Calculations on trigonal Cl6GeRbSc (P312) with GAM yield a volume per atom of 32.0 A^3/atom.
With r2SCAN+rVV10, we obtain for ScLuTe<sub>2</sub>BrCl (Pmm2) a volume per atom of 31.2 A^3/atom.
With PBEsol+D3(BJ), we obtain for BeRb<sub>2</sub>O<sub>2</sub> (I4/mmm) a volume per atom of 19.7 A^3/atom.
With GGA-PBEsol, we obtain for GaZn<sub>2</sub>AuY (I-4m2) a volume per atom of 18.1 A^3/atom.
Calculations on SnTiZrSe<sub>6</sub> (P3m1) (uniaxially strained by +0.5% along [0001]) with r2SCAN+D3(BJ) yield a volume per atom of 24.7 A^3/atom.
Calculations on BeTe (P-3m1) with r2SCAN+rVV10 yield a volume per atom of 23.7 A^3/atom.
Calculations on Sc4As3Te (Cmmm) with GGA-PBEsol yield a volume per atom of 20.9 A^3/atom.
Calculations on tetragonal barium titanium nitride BaTiN2 (P4/nmm) with optPBE-vdW yield a volume per atom of 16.2 A^3/atom.
Calculations on GaZn<sub>2</sub>Nb (P4/mmm) with r2SCAN meta-GGA yield a volume per atom of 15.0 A^3/atom.
With r2SCAN meta-GGA, we obtain for ThNF (R-3m) (+1.5% (0001) biaxial strain) a volume per atom of 16.0 A^3/atom.
Calculations on SnAlSc (I4/mmm) with DFT-LDA yield a volume per atom of 19.8 A^3/atom.
With HISS, we obtain for Ag<sub>2</sub>MgCa<sub>3</sub> (P4/mmm) a volume per atom of 28.6 A^3/atom.
With GGA-PBEsol, we obtain for Li<sub>5</sub>NI<sub>2</sub> (Immm) a volume per atom of 19.7 A^3/atom.
With GGA-PBEsol, we obtain for SrZn2As2 (I4/mmm) a volume per atom of 21.0 A^3/atom.
Calculations on CaSrN<sub>12</sub> (F222) with rev-vdW-DF2 yield a volume per atom of 14.2 A^3/atom.
With vdW-DF-cx, we obtain for AlGaHf (P4/nmm) a volume per atom of 17.2 A^3/atom.